DFT results

| compound | symmetry | case | method | remark | engineering shear strain at the peak stress [%] |
|---|---|---|---|---|---|
| Ru | P6_3/mmc, #194 | sheared along [2-1-10] on (0001), cell otherwise free to relax | RPBE | not checked against measurements; in r2SCAN an instability sets in before the peak | 15.8 |
| InAs | F-43m, #216 | sheared along [110] on (001), cell otherwise free to relax | RPBE | not checked against measurements | 30 |
| ZrAl3 | I4/mmm, #139 | D0₂₃, shear on the (010) plane in the [100] direction, remaining stress components relaxed to zero | r2SCAN meta-GGA | not checked against measurements | 28 |
| Be | P6_3/mmc, #194 | sheared along [1-100] on (0001), cell otherwise free to relax | DFT (PBEsol) | not checked against measurements | 14 |
| In | I4/mmm | body-centred tetragonal structure, in shear on (011) along [11-1], other stresses relaxed | r2SCAN meta-GGA | not checked against measurements; in r2SCAN the structure is unstable, or nearly so, even before it's strained; so low a stress is rough, and there may be a later peak; the functionals may not fail in the same way; earlier instabilities weren't tested | 4.4 |
| BN | P6_3/mmc, #194 | layered hexagonal structure, (0001)[1-100] shear, other stresses relaxed | rev-vdW-DF2 | not checked against measurements | 8.8 |